DFT results

Within r2SCAN+rVV10, one He atom in amorphous SnO2 (at one cell's bottleneck, in a ring of 5 Sn and 5 O atoms, centred 1.44 Å from the nearest atom of the undisturbed glass, closest contact He to O 1.98 Å) (remark: a learned potential made the glass) is found to have a length of the hop over the barrier of 4.1 Å, a largest net move of an atom of the glass in the hop over the barrier of 0.2 Å, a barrier of that single hop from its shallower side (at coarser settings) of 1.01 eV and a barrier of that single hop from its deeper side (at coarser settings) of 1.33 eV.